First-principles data

When antisite aluminum on the nickel sublattice (AlNi) in orthorhombic Al3Ni [#62] is calculated with PBEsol + dilute-defect thermodynamics (remark: not checked against measurements), the effective formation energy at low temperature (stoichiometric crystal) is 1.62 eV.
We ran r2SCAN + dilute-defect thermodynamics on antisite aluminum on the gold sublattice (AlAu) in monoclinic AuAl [#11] (Au site at Wyckoff position 2e, nearest neighbor is Al at 2.61 Å, cell angle β = 92°) (remark: not checked against measurements) and found that its effective formation energy at low temperature (stoichiometric crystal) is 0.89 eV.
When antisite nickel on the silicon sublattice (NiSi) in cubic NiSi2 (nickel disilicide) [#225] is calculated with RPBE + dilute-defect thermodynamics (remark: not checked against measurements; the real crystal may never be dilute in its defects), the effective formation energy at low temperature (stoichiometric crystal) is 1.01 eV.
When a silicon interstitial (Si(i)) in hexagonal Ti5Si3 (pentatitanium trisilicide) [#193] is calculated with r2SCAN + dilute-defect thermodynamics (remark: not checked against measurements), the effective formation energy at low temperature (stoichiometric crystal) is 1.61 eV.
We ran PBEsol + dilute-defect thermodynamics on a palladium interstitial (Pd(i)) in hexagonal Pd2Si (dipalladium silicide) [#189] (remark: not checked against measurements; the crystal distorts easily, so it may depend on the cell; a host atom left its site as it relaxed; may depend on the cell's size) and found that its effective formation energy at low temperature (stoichiometric crystal) is 0.92 eV.
When Ni vacancy in Ni5Al3 [Cmmm] (the 4e Ni site, with the a axis shorter than b) is calculated with RPBE + dilute-defect thermodynamics (remark: not checked against measurements), the effective formation energy at low temperature (stoichiometric crystal) is 1.09 eV.
When interstitial Y in Al2Y [Fd-3m] (having pushed one Al off its site) is calculated with r2SCAN + dilute-defect thermodynamics (remark: not checked against measurements), the effective formation energy at low temperature (stoichiometric crystal) is 5.19 eV.
When interstitial Re in Re2Al [I4/mmm] is calculated with RPBE + dilute-defect thermodynamics (remark: not checked against measurements; a host atom left its site as it relaxed; may not be converged with the cell's size), the effective formation energy at low temperature (stoichiometric crystal) is 7.56 eV.
When the zirconium vacancy (VZr) in cubic Al3Zr (zirconium trialuminide) [#221] is calculated with r2SCAN + dilute-defect thermodynamics (remark: not checked against measurements), the effective formation energy at low temperature (stoichiometric crystal) is 0.60 eV.
When antisite aluminum on the platinum sublattice (AlPt) in trigonal Pt2Al3 [#164] is calculated with PBEsol + dilute-defect thermodynamics (remark: not checked against measurements), the effective formation energy at low temperature (stoichiometric crystal) is 1.69 eV.
When antisite osmium on the aluminum sublattice (OsAl) in cubic OsAl [#221] is calculated with PBEsol + dilute-defect thermodynamics (remark: not checked against measurements; it's magnetic in only some functionals), the effective formation energy at low temperature (stoichiometric crystal) is 1.07 eV.
We ran r2SCAN + dilute-defect thermodynamics on an aluminum interstitial (Al(i)) in tetragonal Al3V (vanadium trialuminide) [#139] (D0₂₂ phase) (remark: not checked against measurements; a host atom left its site as it relaxed; may not be converged with the cell's size) and found that its effective formation energy at low temperature (stoichiometric crystal) is 5.08 eV.
We ran r2SCAN + dilute-defect thermodynamics on the silicon vacancy (VSi) in orthorhombic HfSi (hafnium monosilicide) [#62] (remark: not checked against measurements) and found that its effective formation energy at low temperature (stoichiometric crystal) is 2.21 eV.
We ran r2SCAN + dilute-defect thermodynamics on antisite aluminum on the molybdenum sublattice (AlMo) in rhombohedral Al5Mo [#167] (remark: not checked against measurements) and found that its effective formation energy at low temperature (stoichiometric crystal) is 0.95 eV.
When the scandium vacancy (VSc) in cubic Al2Sc [#227] is calculated with RPBE + dilute-defect thermodynamics (remark: not checked against measurements), the effective formation energy at low temperature (stoichiometric crystal) is 1.83 eV.
We ran r2SCAN + dilute-defect thermodynamics on the aluminum vacancy (VAl) in tetragonal Os2Al3 [#139] (Al 2a site) (remark: not checked against measurements) and found that its effective formation energy at low temperature (stoichiometric crystal) is 3.99 eV.
We ran r2SCAN + dilute-defect thermodynamics on Al vacancy in PtAl [P213] (remark: not checked against measurements) and found that its effective formation energy at low temperature (stoichiometric crystal) is 1.66 eV.
We ran RPBE + dilute-defect thermodynamics on antisite scandium on the aluminum sublattice (ScAl) in cubic ScAl [#221] (remark: not checked against measurements; it's magnetic in only some functionals) and found that its effective formation energy at low temperature (stoichiometric crystal) is 0.57 eV.
We ran PBEsol + dilute-defect thermodynamics on an aluminum interstitial (Al(i)) in cubic Al3Lu [#221] (remark: not checked against measurements) and found that its effective formation energy at low temperature (stoichiometric crystal) is 2.22 eV.
When the silicon vacancy (VSi) in orthorhombic ZrSi2 (zirconium disilicide) [#63] (4c Si position, closest atom Si at 2.39 Å) is calculated with RPBE + dilute-defect thermodynamics (remark: not checked against measurements), the effective formation energy at low temperature (stoichiometric crystal) is 0.98 eV.
We ran r2SCAN + dilute-defect thermodynamics on the aluminum vacancy (VAl) in trigonal Pd2Al3 [#164] (2d Wyckoff site of Al) (remark: not checked against measurements) and found that its effective formation energy at low temperature (stoichiometric crystal) is 2.27 eV.
We ran PBEsol + dilute-defect thermodynamics on antisite lanthanum on the aluminum sublattice (LaAl) in cubic Al2La [#227] (remark: not checked against measurements) and found that its effective formation energy at low temperature (stoichiometric crystal) is 2.07 eV.
When the hafnium vacancy (VHf) in tetragonal Al3Hf [#139] (D0₂₂ phase) is calculated with RPBE + dilute-defect thermodynamics (remark: not checked against measurements), the effective formation energy at low temperature (stoichiometric crystal) is 1.75 eV.
We ran RPBE + dilute-defect thermodynamics on antisite aluminum on the lithium sublattice (AlLi) in cubic Al3Li [#221] (remark: not checked against measurements; defects are too plentiful for the dilute model) and found that its effective formation energy at low temperature (stoichiometric crystal) is 0.23 eV.